Crystal  Symmetry  Case  Theory  Result
SiSn  C2  (100) surface, 3.8 Å film, hydrogen-capped  HSE06 hybrid DFT  electron affinity (EA) 2.4 eV
tetragonal Pd$_9$TaY$_2$  No. 123  -  HISS  electronic density of states near the Fermi level (within about 0.4 eV) 0.118 states/eV per atom
monoclinic Ag$_8$ScZn$_2$  No. 12  (1 1 0) facet, film thickness 7.9 Å  DFT (PBEsol)  work function φ 4.4 eV
tetragonal AlTi$_2$  No. 139  -  r2SCAN meta-GGA  unit-cell edge length a 3.175 angstrom; c-axis lattice parameter 9.865 angstrom